θ-Al$_2$O$_3$ [C2/m, monoclinic], Ga–H complex (Ga$_{Al}$–H$_{i}$), q = -1, point group C1 by PBEsol at r2SCAN's lattice → mean separation of the defect's hydrogen atom from 2 neighbouring aluminum atoms 1.629 angstrom